formula & space group & case & functional & remark & result & observed \\
\hline
VNi5As & P4/mmm & - & vdW-DF2 & - & density of states within about 0.2 eV of the Fermi level 1.047 states/eV per atom; spin polarisation near the Fermi level 37.14 %; largest spin moment on one atom 0.653 μB & - \\
ScGaO$_3$ & No. 194 & - & PBEsol & - & calculated smallest direct gap 2.111 eV & - \\
Ti$_2$CoAl$_5$ & No. 12 & - & PBEsol & - & bulk modulus 121 GPa & - \\
O1-NiO2 & P-3m1 & +3% uniaxial strain along [0001] & rVV10 & doubtful: it relaxed to a cell whose proportions differ from the given one's by over 8% & volume 10.3 Å³/atom & - \\
Ti3In5 & Cmmm & - & MACE-MPA-0 (machine-learned potential) & - & volume 20.2 Å³/atom & - \\
copper indium telluride & No. 31 & - & r2SCAN & - & calculated band gap 0.00 eV & CuInTe2 (chalcopyrite, I-42d): band gap = 0.95 eV (298 K) \\
MgVO$_3$ & No. 63 & - & r2SCAN & - & net magnetic moment 0.20 μB/atom & - \\
C$_4$S$_6$ & No. 14 & - & rVV10 & - & formation energy 0.17 eV/atom & - \\
Si$_2$Ge$_3$C & No. 156 & - & HSE06 & - & calculated band gap 0.00 eV & - \\
BiAs$_2$InSe$_2$Te$_4$ & No. 6 & +1.5% biaxial strain in the (001) plane & rev-vdW-DF2 & - & energy relative to the unstrained cell 2.556 meV/atom; mean in-plane stress, positive in tension 0.939 GPa & - \\
TiHf$_2$VO$_8$ & No. 21 & +2% biaxial strain in the (100) plane & r2SCAN & doubtful & density of states within about 0.4 eV of the Fermi level 0.109 states/eV per atom; energy relative to the unstrained cell 6.519 meV/atom & - \\
K$_2$PdF$_3$Cl & No. 38 & - & r2SCAN & - & volume 19.7 Å³/atom & - \\
LaPtGaN & P4/nmm & - & PBEsol & - & formation energy -1.05 eV/atom & - \\
K$_2$CdSiTe$_4$ & No. 121 & +3% biaxial strain in the (110) plane & WC & - & calculated smallest direct gap 1.164 eV & - \\
Pd$_9$NiAg$_2$ & No. 123 & -3% biaxial strain in the (001) plane & PBEsol+SOC & doubtful: the k-mesh, or the interpolation on it, may be too coarse & largest spin moment on one atom 0.726 μB & - \\
Ti5Mo4Ir & P4/mmm & - & WC & - & density of states within about 0.2 eV of the Fermi level 1.236 states/eV per atom & - \\